PBEsol+U gives a slab model of the (101) surface of EuRu$_{2}$As$_{2}$ (with a thickness of about 8 Å) an E$_{vac}$ − E$_{F}$ of 4.6 eV. r2SCAN predicts that Mo substituting for Si in C54 TiSi2 (Fddd) (1 in 24) has a substitution energy of 1.6 eV. LDA predicts that Cd incorporated on the Au sublattice in LiAuP$_{2}$ (C2/m) (1-in-12 replacement) (remark: doubtful: it includes the strain energy of another functional's geometry) has a substitution energy of 0.4 eV. PBEsol predicts that a (110)-oriented surface of Nb$_{6}$CP$_{2}$ (C2/m) (6.3 Å thin film) has a N(E) within ~0.2 eV of E$_{F}$ of 0.735 states/eV per atom. HSE06 gives a (100)-oriented surface of Y$_{2}$Zn$_{2}$Al (P4/mbm) (10.4 Å thin film) (remark: doubtful: it includes the strain energy of another functional's geometry) a surface formation energy of 1.2 J m⁻². r2SCAN+D3(BJ)-ATM predicts that YCu$_{4}$Ga (Cmmm) has a N(E) within ~0.4 eV of E$_{F}$ of 0.454 states/eV per atom. HSE06+D3 predicts that HfZrS$_{3}$Te (Pm) has a calculated energy band gap of 0.5 eV. PBEsol+DMFT gives the (001) surface of wolframite-type FeMoO4 (P2/c) (7.3 Å film) a calculated energy band gap of 1.0 eV. PBEsol predicts that a (311)-oriented surface of Mn$_{3}$Ge (Pm$\bar{3}$m) (5.4 Å thin film) (remark: doubtful) has a surface formation energy of 2.3 J m⁻². mBEEF gives a (11$\bar{2}$0)-oriented surface of Pt$_{2}$NiSi$_{4}$ (R$\bar{3}$m) (9.4 Å thin film) an E$_{vac}$ − E$_{F}$ of 5.2 eV. HISS+SOC gives a (100) film of K2CaBr4 (about 12 Å thick (on the ordered crystal's own axes), with I for the outermost Br) a calculated energy band gap of 5.1 eV. HSE06 gives a neutral vacant Ag site in AgIn$_{2}$ (Fm$\bar{3}$m) (24-atom simulation cell) (remark: doubtful) a N(E) within ~0.4 eV of E$_{F}$ of 0.320 states/eV per atom. r2SCAN gives a slab model of the (100) surface of ZrRu$_{2}$Si$_{2}$ (approximately 8 Å thick, indexed in the ordered unit cell, with Pd on the outermost Ru sites) a N(E) within ~0.2 eV of E$_{F}$ of 0.554 states/eV per atom, a degree of spin polarisation around E$_{F}$ of 12.83 % and a max. atomic spin moment m$_{s}$ of 0.304 μ_B. r2SCAN+rVV10 gives a neutral vacant Ge site (site 6 of 6) in Ge$_{8}$S$_{3}$Se$_{5}$ (P1) (32-atom simulation cell) a mean radial shift ⟨Δr⟩ of the defect's first neighbours (negative if inward) of -0.032 Å and a greatest distance moved by any host atom of 0.203 Å. PBEsol predicts that a (100)-oriented surface of SrMnPdAs$_{2}$ (I$\bar{4}$m2) (4.2 Å thin film) has a max. atomic spin moment m$_{s}$ of 3.231 μ_B. SevenNet-0 (machine-learned potential) predicts that a neutral vacant Sn site in CaCu$_{3}$Sn$_{4}$O$_{12}$ (Im$\bar{3}$) (supercell size: 40 atoms, reference: pure elements) has a formation energy of 5.9 eV.